DFT results

formula; symmetry; system; functional; remark; result
cubic molybdenum; Im3̄m; substitutional Sc impurity; r²SCAN; -; "defect relaxation volume (216-site supercell) 3.0 Å^3; minimum interatomic distance between the defect atom and Mo 2.78 Å; Bader net charge of the scandium atom forming the defect 1.36 e"
gallium mononitride; -; Pt in an interstitial position, in its lowest form at each charge; HSE; not checked against measurements; "defect relaxation volume in charge state +1 at E_F = E_VBM 23.1 Å^3; relaxation volume ΔV_rel of the +1 charge state, Fermi energy at the conduction band edge 29.2 Å^3; dE_f/dε_∥ ((001) biaxial strain, tension positive, charge state +1, E_F = E_VBM) -466 meV/%; rate of change of the formation energy with uniaxial-stress tensile strain along [100], q = +1, Fermi energy at the valence band edge, lowest value over orientations -184 meV/%; max ∂E_form/∂ε for [100] uniaxial stress, tension positive, maximum taken over orientations, charge state q = +1, ε_F = VBM -115 meV/%"
alpha-quartz silicon(IV) oxide; -; pair made of substitutional F on the O site and substitutional As on the Si site, in its lowest form at each charge; DD-r²SCAN; not checked against measurements; "defect relaxation volume in charge state -2 at E_F = E_VBM 11.2 Å^3; relaxation volume ΔV_rel of the -2 charge state, Fermi energy at the conduction band edge -30.2 Å^3; dE_f/dε_∥ ((001) biaxial strain, tension positive, charge state -2, E_F = E_VBM) -86 meV/%; rate of change of the formation energy with uniaxial-stress tensile strain along [100], q = -2, Fermi energy at the valence band edge, lowest value over orientations -73 meV/%; max ∂E_form/∂ε for [100] uniaxial stress, tension positive, maximum taken over orientations, charge state q = -2, ε_F = VBM 6 meV/%"
A-lanthanum sesquioxide; -; pair made of a La monovacancy and substitutional F on the O site, in its lowest form at each charge; HSE; not checked against measurements; "defect relaxation volume in charge state -2 at E_F = E_VBM 9.1 Å^3; relaxation volume ΔV_rel of the -2 charge state, Fermi energy at the conduction band edge 7.4 Å^3; dE_f/dε_∥ ((001) biaxial strain, tension positive, charge state -2, E_F = E_VBM) -106 meV/%; rate of change of the formation energy with uniaxial-stress tensile strain along [100], q = -2, Fermi energy at the valence band edge, lowest value over orientations -24 meV/%; max ∂E_form/∂ε for [100] uniaxial stress, tension positive, maximum taken over orientations, charge state q = -2, ε_F = VBM -6 meV/%"
rutile germanium(IV) oxide; P4₂/mnm; substitutional Al on the Ge site, in its lowest form at each charge; r²SCAN; not checked against measurements; "defect relaxation volume in charge state -1 at E_F = E_VBM -0.1 Å^3; relaxation volume ΔV_rel of the -1 charge state, Fermi energy at the conduction band edge -8.4 Å^3; dE_f/dε_∥ ((001) biaxial strain, tension positive, charge state -1, E_F = E_VBM) -3 meV/%; first derivative of the defect formation energy with respect to tensile strain, [100] uniaxial stress, q = -1, Fermi level pinned at the top of the valence band -1 meV/%"
VN; P-6m2; V migration by the vacancy mechanism, self-diffusion; r²SCAN; -; "relaxation volume in the lowest-energy state -2.0 Å^3; V_rel (saddle point) 0.8 Å^3"
NiSi2; Fm-3m; Re on Ni's site; RPBE; not checked against measurements; "trace of the relaxation volume tensor 4.4 Å^3; rate of change of formation energy with (001) in-plane biaxial tensile strain -22 meV/%; formation energy change per unit tensile strain under [100] uniaxial stress -6 meV/%"
germanium; -; As in an interstitial position, in the lowest form on its migration path; HSE; "a rival form or path lies close; the same calculation in r2SCAN missed its lab check"; "defect relaxation volume in charge state +1 at E_F = E_VBM 30.3 Å^3; relaxation volume ΔV_rel of the +1 charge state, Fermi energy at the conduction band edge 38.5 Å^3"
elemental silicon; -; pair made of a substitutional Al impurity and a substitutional Al impurity, in its lowest form at each charge; HSE; -; "defect relaxation volume for q = 0 12.3 Å^3; slope of the defect formation energy versus biaxial strain in the (001) plane (tensile positive) for charge state 0 -95 meV/%; lowest slope of formation energy vs. tensile strain among defect orientations, uniaxial stress along [110], charge 0 -89 meV/%; rate of change of the formation energy with uniaxial-stress tensile strain along [110], q = 0, highest value over orientations 1 meV/%"
orthorhombic disilicon dinitride oxide; Cmc2₁; pair made of H in an interstitial position and substitutional B on the Si site, in its lowest form at each charge; DD-r²SCAN; not checked against measurements; "defect relaxation volume in charge state +1 at E_F = E_VBM -12.0 Å^3; relaxation volume ΔV_rel of the +1 charge state, Fermi energy at the conduction band edge -1.8 Å^3"
cubic titanium(IV) carbide; -; substitutional Rh on the Ti site; GGA-PBEsol; not checked against measurements; "trace of the relaxation volume tensor -0.5 Å^3; rate of change of formation energy with (001) in-plane biaxial tensile strain 13 meV/%; formation energy change per unit tensile strain under [100] uniaxial stress 5 meV/%"
diamond (carbon); -; substitutional Co impurity, in its lowest form at each charge; HSE; -; "defect relaxation volume in charge state -1 at E_F = E_VBM 8.6 Å^3; relaxation volume ΔV_rel of the -1 charge state, Fermi energy at the conduction band edge 7.8 Å^3; dE_f/dε_∥ ((001) biaxial strain, tension positive, charge state -1, E_F = E_VBM) -445 meV/%; rate of change of the formation energy with uniaxial-stress tensile strain along [110], q = -1, Fermi energy at the valence band edge, lowest value over orientations -267 meV/%; max ∂E_form/∂ε for [110] uniaxial stress, tension positive, maximum taken over orientations, charge state q = -1, ε_F = VBM -174 meV/%"
β-trisilicon tetranitride; -; H in an interstitial position, in the lowest form on its migration path; GGA-PBEsol; not checked against measurements; "defect relaxation volume in charge state +1 at E_F = E_VBM 2.0 Å^3; relaxation volume ΔV_rel of the +1 charge state, Fermi energy at the conduction band edge 4.1 Å^3"
Al; Fm-3m; Mo on Al's site; RPBE; the same calculation in PBEsol missed its lab check; "trace of the relaxation volume tensor -5.3 Å^3; rate of change of formation energy with (111) in-plane biaxial tensile strain 27 meV/%; formation energy change per unit tensile strain under [100] uniaxial stress 7 meV/%"
cubic yttrium sesquioxide; -; pair made of an Y monovacancy and substitutional F on the O site, in its lowest form at each charge; r²SCAN; not checked against measurements; "defect relaxation volume in charge state -2 at E_F = E_VBM 10.2 Å^3; relaxation volume ΔV_rel of the -2 charge state, Fermi energy at the conduction band edge 1.5 Å^3; min. slope of formation energy vs. (001) biaxial tensile strain across orientational variants of the defect, q = -2, E_F = VBM -111 meV/%; maximum dE_f/dε over defect orientations for biaxial tensile strain in the (001) plane, q = -2, E_F at the VBM -80 meV/%; rate of change of the formation energy with uniaxial-stress tensile strain along [110], q = -2, Fermi energy at the valence band edge, lowest value over orientations -79 meV/%; max ∂E_form/∂ε for [110] uniaxial stress, tension positive, maximum taken over orientations, charge state q = -2, ε_F = VBM 11 meV/%"
zinc-blende SiGe; F-43m; Zn on Si's site, an ordered alloy, in its lowest form at each charge; DD-r²SCAN; not checked against measurements; "defect relaxation volume in charge state -1 at E_F = E_VBM 2.8 Å^3; relaxation volume ΔV_rel of the -1 charge state, Fermi energy at the conduction band edge 5.5 Å^3; dE_f/dε_∥ ((001) biaxial strain, tension positive, charge state -1, E_F = E_VBM) -20 meV/%; rate of change of the formation energy with uniaxial-stress tensile strain along [110], q = -1, Fermi energy at the valence band edge, lowest value over orientations -35 meV/%; max ∂E_form/∂ε for [110] uniaxial stress, tension positive, maximum taken over orientations, charge state q = -1, ε_F = VBM 16 meV/%"
W5Si3; I4/mcm; Cl on Si's site, the 8h Si site; r²SCAN; -; "defect relaxation volume (192-site supercell) 5.4 Å^3; minimum interatomic distance between the defect atom and W 2.36 Å; displacement of the Cl defect atom from its site center 0.62 Å; Bader net charge of the chlorine atom forming the defect -0.83 e"
orthorhombic palladium monosilicide; Pnma; N in an interstitial position; r²SCAN; -; "defect relaxation volume (192-site supercell) 10.3 Å^3; minimum interatomic distance between the defect atom and Si 1.73 Å; Bader net charge of the nitrogen atom forming the defect -2.29 e"
Ni; Fm-3m; Y on Ni's site; GGA-PBEsol; the same calculation in RPBE missed its lab check; "trace of the relaxation volume tensor 12.5 Å^3; rate of change of formation energy with (111) in-plane biaxial tensile strain -250 meV/%; formation energy change per unit tensile strain under [100] uniaxial stress -48 meV/%"
aluminium nitride; -; pair made of substitutional Si on the Al site and substitutional C on the N site, in its lowest form at each charge; DD-r²SCAN; not checked against measurements; "defect relaxation volume for q = 0 0.2 Å^3; slope of the defect formation energy versus biaxial strain in the (001) plane (tensile positive) for charge state 0 -1 meV/%; lowest slope of formation energy vs. tensile strain among defect orientations, uniaxial stress along [100], charge 0 -4 meV/%; rate of change of the formation energy with uniaxial-stress tensile strain along [100], q = 0, highest value over orientations 6 meV/%"
monoclinic indium gallium zinc oxide; P2/m; pair made of an In monovacancy and substitutional W on the In site, with its cations ordered, in its lowest form at each charge; HSE; not checked against measurements; "defect relaxation volume in charge state -1 at E_F = E_VBM -2.3 Å^3; relaxation volume ΔV_rel of the -1 charge state, Fermi energy at the conduction band edge -6.0 Å^3"
Ru2Al3; I4/mmm; Ru on Al's site, site of multiplicity 2 and symmetry 4/mmm; r²SCAN; -; "defect relaxation volume (125-site supercell) 2.1 Å^3; Bader charge of the Ru antisite atom -0.04 e; m_Ru (antisite) 1.49 μB"
cubic platinum dialuminide; Fm3̄m; hydrogen trapped by the platinum vacancy, H next to 2 Al; r²SCAN; rough, from a coarse k-mesh; trace of the relaxation volume tensor -0.9 Å^3
monoclinic ordered Hf₀.₅Zr₀.₅O₂; Pc; substitutional F on the O site, an ordered alloy, in its lowest form at each charge; r²SCAN; not checked against measurements; defect relaxation volume for q = 0 2.7 Å^3